Computed values

trigonal V2CoBaNa2O8 (#147) by r²SCAN+U → average on-site force constant of Na 46 N/m, average on-site force constant of Ba 84 N/m, average on-site force constant of Co 165 N/m, average on-site force constant of V 826 N/m, average on-site force constant of O 230 N/m
full-Heusler GaCrCo2 by r²SCAN → average on-site force constant of Co 162 N/m, average on-site force constant of Cr 174 N/m, average on-site force constant of Ga 180 N/m
cubic AlGd3O (#221) by r²SCAN → average on-site force constant of Gd 116 N/m, average on-site force constant of Al 60 N/m, average on-site force constant of O 133 N/m
Cd2Ge2AsP3 (C2) by r²SCAN → average on-site force constant of Cd 94 N/m, average on-site force constant of Ge 196 N/m, average on-site force constant of As 165 N/m, average on-site force constant of P 172 N/m
2H-molybdenum diselenide (#194) by r²SCAN+rVV10 → average on-site force constant of Mo 351 N/m, average on-site force constant of Se 189 N/m
tetragonal nickel gallate (#91) by r²SCAN+U → average on-site force constant of Ni 243 N/m, average on-site force constant of Ga 306 N/m, average on-site force constant of O 240 N/m
Rb2MoO4 (C2/m) by r²SCAN → average on-site force constant of Rb 38 N/m, average on-site force constant of Mo 984 N/m, average on-site force constant of O 240 N/m
hexagonal ULa3O6Cl3 (#176) by r²SCAN → average on-site force constant of La 147 N/m, average on-site force constant of U 565 N/m, average on-site force constant of O 156 N/m, average on-site force constant of Cl 59 N/m
monoclinic aluminum sulfide (#9) by r²SCAN → average on-site force constant of Al 207 N/m, average on-site force constant of S 163 N/m
orthorhombic AlHf3N (#63) by r²SCAN → average on-site force constant of Hf 204 N/m, average on-site force constant of Al 142 N/m, average on-site force constant of N 200 N/m
hexagonal TiLaGe3 (#194) by r²SCAN → average on-site force constant of La 100 N/m, average on-site force constant of Ti 171 N/m, average on-site force constant of Ge 122 N/m
fergusonite holmium niobate by r²SCAN → average on-site force constant of Ho 220 N/m, average on-site force constant of Nb 600 N/m, average on-site force constant of O 226 N/m
orthorhombic aluminum fluoride (#63) by r²SCAN → average on-site force constant of Al 398 N/m, average on-site force constant of F 184 N/m
monoclinic HfMnSr2O6 (#12) by r²SCAN+U → average on-site force constant of Sr 101 N/m, average on-site force constant of Mn 453 N/m, average on-site force constant of Hf 400 N/m, average on-site force constant of O 196 N/m
WMo3Se4S4 (P3m1) by r²SCAN+rVV10 → average on-site force constant of W 399 N/m, average on-site force constant of Mo 384 N/m, average on-site force constant of Se 207 N/m, average on-site force constant of S 197 N/m
tetragonal HfBa2S4 (#139) by r²SCAN+rVV10 → average on-site force constant of Ba 56 N/m, average on-site force constant of Hf 200 N/m, average on-site force constant of S 104 N/m
orthorhombic PdSrBaF6 (#41) by r²SCAN → average on-site force constant of Ba 126 N/m, average on-site force constant of Sr 107 N/m, average on-site force constant of Pd 374 N/m, average on-site force constant of F 95 N/m
3R-WSe2 (R3m) by r²SCAN+rVV10 → average on-site force constant of W 374 N/m, average on-site force constant of Se 206 N/m
orthorhombic titanium monosilicide (#63) by r²SCAN → average on-site force constant of Ti 189 N/m, average on-site force constant of Si 212 N/m
Ba5(AsO4)3Cl (P63/m) by r²SCAN → average on-site force constant of Ba 96 N/m, average on-site force constant of As 793 N/m, average on-site force constant of O 230 N/m, average on-site force constant of Cl 46 N/m
triclinic SnCsS3 (#2) by r²SCAN+rVV10 → average on-site force constant of Cs 28 N/m, average on-site force constant of Sn 213 N/m, average on-site force constant of S 122 N/m
stannite-type CZTSe by r²SCAN → average on-site force constant of Cu 63 N/m, average on-site force constant of Zn 88 N/m, average on-site force constant of Sn 169 N/m, average on-site force constant of Se 130 N/m
monoclinic AlCdCuTe3 (#8) by r²SCAN+rVV10 → average on-site force constant of Cu 66 N/m, average on-site force constant of Cd 80 N/m, average on-site force constant of Al 130 N/m, average on-site force constant of Te 124 N/m
triclinic LiC5H3O4N2·H2O (#1) by r²SCAN+rVV10 → average on-site force constant of Li 88 N/m, average on-site force constant of C 854 N/m, average on-site force constant of O 466 N/m, average on-site force constant of N 819 N/m, average on-site force constant of H 248 N/m